Calculated properties

## ordered Mg₀.₅Zn₀.₅Cl₂ in I4̄
WC results
remark: doubtful: it includes the strain energy of another functional's geometry
energy of mixing from ZnCl2 and MgCl2 in the I-42d structure: 1.388 meV/atom

## ordered Mg₀.₂₅Zn₀.₇₅Cl₂ in C2
WC results
remark: doubtful: it includes the strain energy of another functional's geometry
energy of mixing from ZnCl2 and MgCl2 in the I-42d structure: 0.887 meV/atom